DFT results

| crystal | system | functional | remark | result |
|---|---|---|---|---|
| the reaction CH2CCH* → CH2* + CHC* on Si-terminated NiSi2(111) | - | harmonic transition-state theory on r²SCAN+rVV10//rev-vdW-DF2 | the same calculation in rev-vdW-DF2 missed its lab check on barriers | log10 of the forward rate constant in s⁻¹ (200 °C) -9.5; log10 of the forward rate constant in s⁻¹ (300 °C) -5.3; log10 of the forward rate constant in s⁻¹ (400 °C) -2.4; log10 of the backward rate constant in s⁻¹ (300 °C, per site at unit coverages) 4.1 |
| RhI<sub>2</sub>(a) → RhI(a) + I(a) on RhAl(110)-Al/Rh | - | harmonic transition-state theory on optB88-vdW//rev-vdW-DF2 | the same calculation in rev-vdW-DF2 missed its lab check on barriers | log10 of the forward rate constant in s⁻¹ (200 °C) 7.2; log10 of the forward rate constant in s⁻¹ (300 °C) 8.1; log10 of the forward rate constant in s⁻¹ (400 °C) 8.8; log10 of the backward rate constant in s⁻¹ (300 °C, per site at unit coverages) 10.1 |
| dissociation of adsorbed BHCl<sub>2</sub> into adsorbed BCl<sub>2</sub> and H on Mo(110) | - | harmonic transition-state theory on r²SCAN+rVV10//rev-vdW-DF2 | the same calculation in rev-vdW-DF2 missed its lab check on barriers | log10 of the forward rate constant in s⁻¹ (200 °C) 9.6; log10 of the forward rate constant in s⁻¹ (300 °C) 10.3; log10 of the forward rate constant in s⁻¹ (400 °C) 10.8; log10 of the backward rate constant in s⁻¹ (300 °C, per site at unit coverages) 9.7; log10 of the reaction probability per collision from the gas (300 °C) 0.0 |
| surface step CH<sub>2</sub>CHC* + O* → CH<sub>2</sub>CC* + OH* on the (211) face of iridium | - | harmonic transition-state theory on r²SCAN+rVV10//rev-vdW-DF2 | the same calculation in rev-vdW-DF2 missed its lab check on barriers | log10 of the forward rate constant in s⁻¹ (200 °C, per site at unit coverages) -4.7; log10 of the forward rate constant in s⁻¹ (300 °C, per site at unit coverages) -1.5; log10 of the forward rate constant in s⁻¹ (400 °C, per site at unit coverages) 0.7; log10 of the backward rate constant in s⁻¹ (300 °C, per site at unit coverages) -3.3 |
| hydrogenation of the surface acac ligand to Hacac* by HCOOH*, leaving HCOO*, on Rh(111) | Hacac: acetylacetone (enol), acac: acetylacetonate | harmonic transition-state theory on optB88-vdW//rev-vdW-DF2 | the same calculation in rev-vdW-DF2 missed its lab check on barriers | log10 of the forward rate constant in s⁻¹ (200 °C, per site at unit coverages) 12.5; log10 of the forward rate constant in s⁻¹ (300 °C, per site at unit coverages) 12.5; log10 of the forward rate constant in s⁻¹ (400 °C, per site at unit coverages) 12.4; log10 of the backward rate constant in s⁻¹ (300 °C, per site at unit coverages) 9.3 |
| transfer of one fluorine atom from adsorbed Mo(NH<sub>3</sub>)F<sub>6</sub> to the Mo/N-terminated β-Mo<sub>2</sub>N(001) surface to leave adsorbed Mo(NH<sub>3</sub>)F<sub>5</sub> | - | harmonic transition-state theory on optB88-vdW//rev-vdW-DF2 | the same calculation in rev-vdW-DF2 missed its lab check on barriers; the program warned about an electronic state | log10 of the forward rate constant in s⁻¹ (200 °C) 11.6; log10 of the forward rate constant in s⁻¹ (300 °C) 11.9; log10 of the forward rate constant in s⁻¹ (400 °C) 12.2; log10 of the backward rate constant in s⁻¹ (300 °C, per site at unit coverages) 7.1 |
| dissociation of Al(Me-amd)Cl<sub>2</sub>* to Al(Me-amd)Cl* and Cl* on Al/Ir-terminated IrAl(110) | Me-amd: N,N'-dimethylacetamidinate | harmonic transition-state theory on RPBE//rev-vdW-DF2 | - | log10 of the forward rate constant in s⁻¹ (200 °C) 9.9; log10 of the forward rate constant in s⁻¹ (300 °C) 10.6; log10 of the forward rate constant in s⁻¹ (400 °C) 11.0; log10 of the backward rate constant in s⁻¹ (300 °C, per site at unit coverages) 11.0; log10 of the reaction probability per collision from the gas (300 °C) -9.3 |
| Al(N(CH<sub>3</sub>)<sub>2</sub>)2Cl → Al(N(CH<sub>3</sub>)<sub>2</sub>)2 + Cl (all species adsorbed, RuAl(100), Al termination) | - | harmonic transition-state theory on r²SCAN+rVV10//rev-vdW-DF2 | the same calculation in rev-vdW-DF2 missed its lab check on barriers | log10 of the forward rate constant in s⁻¹ (200 °C) 4.6; log10 of the forward rate constant in s⁻¹ (300 °C) 6.1; log10 of the forward rate constant in s⁻¹ (400 °C) 7.2; log10 of the backward rate constant in s⁻¹ (300 °C, per site at unit coverages) 11.5; log10 of the reaction probability per collision from the gas (300 °C) 0.0 |
| surface decomposition of SiBr<sub>2</sub>I* to SiBr<sub>2</sub>* + I* on the Si termination of tetragonal-phase MoSi<sub>2</sub>(112) | - | harmonic transition-state theory on rev-vdW-DF2 | this method missed its lab check on barriers; the saddle is mainly another motion than the bond's breaking | log10 of the forward rate constant in s⁻¹ (200 °C) 11.8; log10 of the forward rate constant in s⁻¹ (300 °C) 11.9; log10 of the forward rate constant in s⁻¹ (400 °C) 11.9; log10 of the backward rate constant in s⁻¹ (300 °C, per site at unit coverages) 7.9 |
| the reaction CH3C(C)C(CH2)(CH3)O* → CH3C(C)C(CH)(CH3)O* + H* on Ru(0001) | - | harmonic transition-state theory on r²SCAN+rVV10//rev-vdW-DF2 | the same calculation in rev-vdW-DF2 missed its lab check on barriers | log10 of the forward rate constant in s⁻¹ (200 °C) 7.6; log10 of the forward rate constant in s⁻¹ (300 °C) 8.6; log10 of the forward rate constant in s⁻¹ (400 °C) 9.3; log10 of the backward rate constant in s⁻¹ (300 °C, per site at unit coverages) 6.5 |
| reaction TiCp(NH)Cl* → TiCpNCl* + H* on N/Ti-terminated TiN(100) | - | harmonic transition-state theory on RPBE//rev-vdW-DF2 | - | log10 of the forward rate constant in s⁻¹ (200 °C) -2.7; log10 of the forward rate constant in s⁻¹ (300 °C) 0.0; log10 of the forward rate constant in s⁻¹ (400 °C) 1.9; log10 of the backward rate constant in s⁻¹ (300 °C, per site at unit coverages) 6.9 |
| the reaction NiF2* → NiF* + F* on Ni-terminated δ-Ni2Si(100) (axes b < a < c) | - | harmonic transition-state theory on RPBE//rev-vdW-DF2 | a pose with a barely broken bond is lower; no saddle, as the path falls straight to the products | log10 of the forward rate constant in s⁻¹ (200 °C) 12.2; log10 of the forward rate constant in s⁻¹ (300 °C) 12.2; log10 of the forward rate constant in s⁻¹ (400 °C) 12.3 |
| AlH<sub>2</sub>F(a) → AlHF(a) + H(a) on CoAl(110)-Al/Co | - | harmonic transition-state theory on RPBE//rev-vdW-DF2 | - | log10 of the forward rate constant in s⁻¹ (200 °C) 13.0; log10 of the forward rate constant in s⁻¹ (300 °C) 13.1; log10 of the forward rate constant in s⁻¹ (400 °C) 13.1; log10 of the backward rate constant in s⁻¹ (300 °C, per site at unit coverages) 11.6; log10 of the reaction probability per collision from the gas (300 °C) 0.0 |
| the reaction SiH2Br2* → SiH2Br* + Br* on W(110) | - | harmonic transition-state theory on r²SCAN+rVV10//rev-vdW-DF2 | the same calculation in rev-vdW-DF2 missed its lab check on barriers; it probably has a faster way to split; further bonds break past the saddle | log10 of the forward rate constant in s⁻¹ (200 °C) 10.7; log10 of the forward rate constant in s⁻¹ (300 °C) 11.1; log10 of the forward rate constant in s⁻¹ (400 °C) 11.4; log10 of the backward rate constant in s⁻¹ (300 °C, per site at unit coverages) 1.6; log10 of the reaction probability per collision from the gas (300 °C) 0.0 |
| decomposition of surface-bound SiH<sub>3</sub>CH<sub>2</sub>CHCH<sub>2</sub> to surface-bound CH<sub>2</sub>CHCH<sub>2</sub> and SiH<sub>3</sub> on silicon-terminated CoSi<sub>2</sub>(111) | - | harmonic transition-state theory on rev-vdW-DF2 | this method missed its lab check on barriers | log10 of the forward rate constant in s⁻¹ (200 °C) 0.1; log10 of the forward rate constant in s⁻¹ (300 °C) 2.2; log10 of the forward rate constant in s⁻¹ (400 °C) 3.7; log10 of the backward rate constant in s⁻¹ (300 °C, per site at unit coverages) -4.3; log10 of the reaction probability per collision from the gas (300 °C) -10.0 |
| the reaction cyclo[C(CH)CCHCHCH]* → CHCCHCHCHC* on Si-terminated IrSi(011) (axes b < a < c) | - | harmonic transition-state theory on optB88-vdW//rev-vdW-DF2 | the same calculation in rev-vdW-DF2 missed its lab check on barriers; a much lower path may exist | log10 of the forward rate constant in s⁻¹ (200 °C) -4.7; log10 of the forward rate constant in s⁻¹ (300 °C) -1.8; log10 of the forward rate constant in s⁻¹ (400 °C) 0.3; log10 of the backward rate constant in s⁻¹ (300 °C) 5.9 |
| decomposition AlH<sub>2</sub>Cl* → AlH<sub>2</sub>* + Cl* over Al-terminated γ-TiAl(110) | - | harmonic transition-state theory on RPBE//rev-vdW-DF2 | a bond is so stretched that an adsorbate may be little more than its pieces | log10 of the forward rate constant in s⁻¹ (200 °C) 7.4; log10 of the forward rate constant in s⁻¹ (300 °C) 8.3; log10 of the forward rate constant in s⁻¹ (400 °C) 9.0 |
| elementary step C<sub>2</sub>H<sub>4</sub>* → CH<sub>2</sub>CH* + H* on Al<sub>3</sub>Sc(111) (Al/Sc termination, N precoverage 13.8 nm⁻²) | 1.16 nm² of surface per periodic cell | harmonic transition-state theory on rev-vdW-DF2 | this method missed its lab check on clean surfaces' barriers; the surface itself rearranges; the layer rearranges into a lower form than its reference; the layer has a lower arrangement that the search missed; the barrier may be too high, as the path starts above the reactants' lowest state; counts from the reactant's rearranged layer; the top may be too high, as its layer is in a higher form than the reactant's; the layer is metastable | log10 of the forward rate constant in s⁻¹ (200 °C) -7.4; log10 of the forward rate constant in s⁻¹ (300 °C) -3.8; log10 of the forward rate constant in s⁻¹ (400 °C) -1.3 |
| reaction NiCp(NO)* + H* → Ni(NO)* + CpH* on Al/Ni-terminated NiAl(110) | - | harmonic transition-state theory on RPBE//rev-vdW-DF2 | the saddle is only one stage's, and another may be higher; DFT didn't follow the whole path | log10 of the forward rate constant in s⁻¹ (200 °C, per site at unit coverages) -6.2; log10 of the forward rate constant in s⁻¹ (300 °C, per site at unit coverages) -2.7; log10 of the forward rate constant in s⁻¹ (400 °C, per site at unit coverages) -0.2; log10 of the backward rate constant in s⁻¹ (300 °C, per site at unit coverages) 6.8 |
| the reaction Cu(acac)* → Cu(CH3C(O)CHC(CH2)O)* + H* on Cu(111) | acac: acetylacetonate | harmonic transition-state theory on RPBE//rev-vdW-DF2 | - | log10 of the forward rate constant in s⁻¹ (200 °C) -7.7; log10 of the forward rate constant in s⁻¹ (300 °C) -4.3; log10 of the forward rate constant in s⁻¹ (400 °C) -1.8; log10 of the backward rate constant in s⁻¹ (300 °C, per site at unit coverages) 7.6 |
| the reaction SiH3I* → SiH2I* + H* on Si/Ti-terminated C54-TiSi2(131) (axes a < b < c) | - | harmonic transition-state theory on rev-vdW-DF2 | this method missed its lab check on barriers; it probably has a faster way to split | log10 of the forward rate constant in s⁻¹ (200 °C) 13.0; log10 of the forward rate constant in s⁻¹ (300 °C) 13.1; log10 of the forward rate constant in s⁻¹ (400 °C) 13.1; log10 of the backward rate constant in s⁻¹ (300 °C, per site at unit coverages) 8.5; log10 of the reaction probability per collision from the gas (300 °C) 0.0 |
| SiHI* → SiH* + I* on the Si-terminated TaSi<sub>2</sub>(10-12) surface | - | harmonic transition-state theory on optB88-vdW//rev-vdW-DF2 | the same calculation in rev-vdW-DF2 missed its lab check on barriers | log10 of the forward rate constant in s⁻¹ (200 °C) 8.1; log10 of the forward rate constant in s⁻¹ (300 °C) 8.9; log10 of the forward rate constant in s⁻¹ (400 °C) 9.4 |
| the reaction SiBr3CH3* → SiBr2CH3* + Br* on Si-terminated tetragonal WSi2(112) | - | harmonic transition-state theory on optB88-vdW//rev-vdW-DF2 | the same calculation in rev-vdW-DF2 missed its lab check on barriers | log10 of the forward rate constant in s⁻¹ (200 °C) 7.5; log10 of the forward rate constant in s⁻¹ (300 °C) 8.4; log10 of the forward rate constant in s⁻¹ (400 °C) 9.1; log10 of the backward rate constant in s⁻¹ (300 °C, per site at unit coverages) -4.9; log10 of the reaction probability per collision from the gas (300 °C) -3.3 |
| the reaction (Cp)* → CHCHCHCHCH* on Si-terminated PtSi(011) (axes b < a < c) | - | harmonic transition-state theory on RPBE//rev-vdW-DF2 | - | log10 of the forward rate constant in s⁻¹ (200 °C) -3.4; log10 of the forward rate constant in s⁻¹ (300 °C) -0.3; log10 of the forward rate constant in s⁻¹ (400 °C) 1.8; log10 of the backward rate constant in s⁻¹ (300 °C) 0.7 |